Calculated properties

1. rhodarsenide (Rh<sub>2</sub>As), Ar<sub>i</sub> defect: r2SCAN meta-GGA (remark: for that concentration alone, with the framework broken) binding energy of an extra argon atom to the host lattice -6.69 eV